First-principles data

compound	system	method	Sn-Si distance [Å]	shortest Sn-Cl distance (center to ligand) [Å]	longest Sn-Cl distance (center to ligand) [Å]	smallest Cl-Sn-Cl angle [degrees]	largest Cl-Sn-Cl angle [degrees]	smallest Cl-Sn-Si angle [degrees]
gaseous Sn(SiCl3)Cl3⁻	doublet, anion of: trichloro(trichlorosilyl)tin	ωB97X-D3(BJ)	2.700	2.384	2.457	98	101	93